According to RPBE//r2SCAN+rVV10, the reaction H2S(g) → SH* + H* (dissociative adsorption) at neighbouring atoms of two dimers in one row (bare Ge and bare Ge) on clean Ge(001)-(2×1) (2.56 nm² supercell) (remark: r2SCAN+rVV10 missed its lab check on barriers) has an activation barrier (from the adsorbed state) of 0.26 eV, a transition-state energy (relative to the separated reactants) of 0.00 eV and a reverse barrier of 0.84 eV.
According to r2SCAN+rVV10//rev-vdW-DF2, the dissociation of adsorbed Si3H8 into adsorbed SiH3SiHSiH3 and H on Co/Si-terminated CoSi(100) at a preadsorbed Si coverage of 13.7 nm⁻² (supercell area of 1.17 nm²) (remark: not checked against measurements; the slab's lower magnetic state isn't used) has a reaction energy (each species adsorbed separately) of -1.16 eV.
At the DD-PBE0 on HSE06 geometries level, a Li dopant on a Ga site next to an O dopant on a N site (Li_Ga–O_N) in gallium(III) nitride (charge +1, spin 1, about C1 symmetry, nucleus: Ga with 4 N at 1.93 to 1.95 Å, 1.95 Å from the atom with the most spin, the 2nd highest in isotropic coupling's size of 3 such) (remark: the isotropic part lacks core polarization) shows an isotropic ⁶⁹Ga hyperfine coupling a of -48.8 MHz and an axial ⁶⁹Ga hyperfine coupling b (A∥ = a + 2b) of 0.94 MHz.
According to r2SCAN on HSE06 geometries, a F dopant on an O site next to a Ga dopant on a Zr site (F_O–Ga_Zr) in monoclinic zirconium oxide (P21/c, monoclinic) (charge +1, spin 1/2, on the O site with 3 Zr at a mean 2.09 Å, about C1 symmetry, nucleus: O with 3 Zr at 2.04 to 2.19 Å, 2.8 Å from the atom with the most spin) (remark: a lower, rearranged state exists; the sign means little, as η is near 1) has a quadrupole coupling eQVzz/h of ¹⁷O of 0.93 MHz.
According to RPBE-D3//r2SCAN+rVV10, MoF6 adsorbed on hydroxylated monoclinic HfO2(001), with 7.6 bridging OH per nm² (coverage 0.95 per nm², intact) (remark: not checked against measurements; at best metastable, as a reacted form is lower in r2SCAN+rVV10) has an adsorption energy (negative if bound) of -0.74 eV.
According to HSE06, interstitial N (N_i) in indium(III) phosphide (each chemical potential set to the energy per atom of the pure element) (remark: a lower state may be missing; not checked against measurements) has a formation energy with Fermi level at valence band top (charge +2) of 2.19 eV.
According to r2SCAN+rVV10, hexagonal boron nitride (P63/mmc, hexagonal) (layered hexagonal form, shear on (0001) in [2-1-10], remaining stress components zero) has a strain normal to the plane (at 1.4% shear strain) of 0.0 %, a strain normal to the plane (at 3.5% shear strain) of 0.1 %, a strain normal to the plane (at 7% shear strain) of 0.4 %, a strain normal to the plane (at 8.8% shear strain) of 0.5 %, a strain normal to the plane (at 10.5% shear strain) of 0.7 % and a strain normal to the plane (at 12.2% shear strain) of 0.9 %.
According to r2SCAN+rVV10, the band of the skeletal bend at CH bonded to two C and Hf (mixed with the skeletal bend at Hf bonded to five C and three O; bend of CH bonded to two C and Hf; 2 modes per cell) at the reacting site after the step O-H* + (O)2Hf(C5H5)(NMe2)* → (O)3Hf(C5H5)* + HNMe2 (earlier: HfCp(NMe2)3 binds at O-H and loses NMe2 as HNMe2, then the grafted group loses NMe2 as HNMe2 to another O-H) on amorphous SiO2 with a surface OH density of 4.1 nm⁻² (1.5 nm² surface cell) (remark: such values missed their lab check in r2SCAN+rVV10; one small patch, and a learned potential made the glass; the product may have lower forms) has a harmonic wavenumber of the band's lowest mode of 859 cm-1 and a harmonic wavenumber of the band's highest mode of 865 cm-1.
According to HSE06 on r2SCAN geometries, an O atom (bonded to 1 Ga and 2 Zn; 3.04 Å from the defect) at an O vacancy with one H 3.9 Å away (charge -1; as H on metal; the missing O was bonded to 2 Ga and 1 Zn; the metals nearest to the vacant site are Zn at 1.2 Å, Ga at 1.8 Å, Ga at 2.2 Å, Zn at 3.1 Å and Zn at 3.6 Å) in amorphous In-Ga-Zn-O (In:Ga:Zn = 1:3:2) (remark: such values missed their lab check; a learned potential made the glass; metals trap two of the electrons, and in HSE06 such forms are almost never as stable as charge +1; includes a lasting rearrangement of the glass) has a quadrupole coupling C_Q of ¹⁷O of 4.34 MHz.
According to r2SCAN, an O atom (bonded to 2 In and 1 Zn at 1.85 to 2.04 Å) in a-In-Zn-O (cation ratio In:Zn = 5:1) (pristine, quenched model 4) (remark: such values missed their lab check; a learned potential made the glass) has a quadrupole coupling C_Q of ¹⁷O of 5.06 MHz and a field-gradient asymmetry η of 0.18.
According to r2SCAN, an O atom (bonded to 1 In and 2 Ga; 3.44 Å from the defect) at interstitial H (charge -1; as a hydroxyl; nearest metals Ga at 2.4 Å, Ga at 2.5 Å, Ga at 2.5 Å, In at 2.9 Å and Ga at 3.2 Å) in a-In-Ga-O (cation ratio In:Ga = 1:2) (remark: not checked against measurements; a learned potential made the glass; metals trap two of the electrons, and in HSE06 such forms are almost never as stable as charge +1; without the cell's charged background, about 0.2 eV higher per unit of positive charge; with the core hole its sign may differ) has an initial-state O 1s binding-energy shift (relative to its element's mean in the defect-free film) of -0.07 eV and an initial-state O 1s binding-energy shift (relative to the same atom without the defect) of -0.41 eV.
At the HSE06 level, In_Hf defect near the interface between amorphous HfO2 and the amorphous In3GaZn2O8 beneath it (at a depth of 2.1 Å in amorphous HfO2 from interface 1, 8-fold coordinated by O) (remark: one site in one model; shallow levels aren't counted) shows a stable charge with the Fermi level at the VBM of amorphous In3GaZn2O8 of 1 e and a stable charge with the Fermi level at the CBM of amorphous In3GaZn2O8 of -1 e.